{"compound": "elemental silicon-I", "system": "substitutional antimony atom complexed with an interstitial fluorine atom, charge 0", "method": "r2SCAN meta-GGA", "remark": "such values missed their lab check; one k-point can split like atoms by about 0.3 eV; the frozen core may make Si's shifts 10 to 20% too large", "Si 2p XPS binding energy shift from the pristine host (initial-state approximation, one atom 0.5 Å away from the defect center) [eV]": 0.48, "Si 2p binding-energy shift from the defect-free crystal in the initial-state approximation (average of 3 atoms 2.5 Å from the defect center) [eV]": -0.21, "Si 2p binding-energy shift from the defect-free crystal in the initial-state approximation (average of 3 atoms 3.9 Å from the defect center) [eV]": -0.09, "Si 2p binding-energy shift from the defect-free crystal in the initial-state approximation (average of 3 atoms 4.0 Å from the defect center) [eV]": 0.29, "Si 2p binding-energy shift from the defect-free crystal in the initial-state approximation (average of 3 atoms 4.5 Å from the defect center) [eV]": -0.11, "Si 2p XPS binding energy shift from the pristine host (initial-state approximation, one atom 4.6 Å away from the defect center) [eV]": 0.06}
{"compound": "β-Si3N4", "space_group": "P63/m", "system": "vacancy of Si next to interstitial H, charge -3", "method": "r2SCAN meta-GGA", "remark": "such values missed their lab check; the frozen core may make Si's shifts 10 to 20% too large", "Si 2p XPS binding energy shift from the pristine host (initial-state approximation, one atom 2.6 Å away from the defect center) [eV]": -1.45, "Si 2p XPS binding energy shift from the pristine host (initial-state approximation, one atom 2.7 Å away from the defect center) [eV]": -1.52, "Si 2p binding-energy shift from the defect-free crystal in the initial-state approximation (average of 2 atoms 2.9 Å from the defect center) [eV]": -2.35, "Si 2p binding-energy shift from the defect-free crystal in the initial-state approximation (average of 2 atoms 3.1 Å from the defect center) [eV]": -2.22, "Si 2p binding-energy shift from the defect-free crystal in the initial-state approximation (average of 2 atoms 3.2 Å from the defect center) [eV]": -2.30}